crystal; symmetry; case; method; remark; result; experimental value
orthorhombic In₄PAs₂Sb; Pmm2; (001) biaxial strain, ε = +1.2%; DFT (PBEsol); -; "longest In–X distance (X = first-shell neighbor) 2.813 angstrom; out-of-plane strain normal to (001) -1.357 %"; -
rhombohedral Mg₂TiGeO₆; R3; (0001) biaxial strain, ε = +0.8%; rigid-ion Morse (force field); -; "E_strain 1.753 meV per atom; mean in-plane stress σ∥ (positive = tensile) 3.392 GPa"; -
orthorhombic CaCdAsBr; Pmm2; -; DFT (PBE); -; static relative permittivity 10; -
CdAg; Pm-3m; -; PET-OMat-S (machine-learned potential); without LO-TO splitting; highest optical phonon frequency at Γ 122 cm^-1; -
monoclinic HgCr₄O₇; C2/c; -; DFT (r2SCAN); -; maximum local spin moment 2.970 μB; -
Ti2Ru3RhAl2; P4/mmm; +2% biaxial strain in the (001) plane; DFT (r2SCAN); doubtful; E_strain 14.24 meV per atom; -
RuCu2Al6; Cmmm; -; PET-MAD-S 1.6 (machine-learned potential); -; atomic volume 16 Å^3/atom; -
Li2CuSb; F-43m; +2% biaxial strain in the (001) plane, other dimensions held; PET-MAD-S 1.6+D3(BJ) (machine-learned potential); -; lowest zone-center optical phonon frequency (negative if imaginary) 121.2 cm^-1; -
HfZrN₂Br₂; -; isolated sheet, uniaxially strained in-plane by +6%, normal to a shortest lattice vector, remaining dimensions unchanged; DFT (r2SCAN); -; direction-averaged hole mass mh (harmonic mean) 1.443 m0; -
cubic BaTiO₃; Pm-3m; at the lattice parameters of SrTiO₃; WC; -; theoretical lowest direct bandgap 1.932 eV; unstrained BaTiO3 (Pm-3m): band gap = 3.41 eV (thermal gap from high-temperature equilibrium conductivity (above 600 C), conductivity minimum vs PO2)
trigonal SnSiGe₂; P3m1; (0001) biaxial strain, ε = +1%; DFT (LDA); -; lowest zone-center optical phonon frequency (negative if imaginary) 47.18 cm^-1; -
hexagonal Tb₃Mn₈In₄; P6₃mc; -; DFT (PBE); -; atomic volume 19 Å^3/atom; -